Computed values

r²SCAN+rVV10 run on thallium magnesium trichloride (TlMgCl3) (Pnma, #62) finished: self-trapping energy EST of a hole = 0.72 eV, separation between the STH level and the top of the valence band = 1.84 eV, self-trapped hole (STH) migration energy = 0.21 eV
r²SCAN+rVV10 run on Rb2Yb5Si12 (P-4m2, #115) finished: E_form = -0.45 eV atom⁻¹